DFT results

SnGeSi₂O₈ in P1 by r2SCAN (remark: doubtful: it includes the strain energy of another functional's geometry) => E_mix (ref. GeSiO₄ and SnSiO₄, both C2) -0.357 meV per atom